Computed values

CdO4SiZn (I212121, no. 24), point defect Cd_Si[0], 28-atom supercell by DFT-PBEsol -> mean outward shift of the defect site's first shell of neighbours 0.395 Å, largest shift of a host atom 0.692 Å
2H-WSSe (P63mc), neutral S-on-W antisite, 24-atom cell by PBE+D3(BJ) -> mean outward shift of the defect site's first shell of neighbours 0.081 Å, largest shift of a host atom 0.141 Å
Si2TiW (Imm2, no. 44), point defect V_Ti[0], 32-atom supercell by DFT-PBE -> mean outward shift of the defect site's first shell of neighbours -0.067 Å, largest shift of a host atom 0.120 Å
Ge3Ta5 (Fmmm, no. 69), point defect V_Ta[0] (4-fold site), 32-atom supercell by DFT-PBE -> mean outward shift of the defect site's first shell of neighbours -0.263 Å, largest shift of a host atom 0.265 Å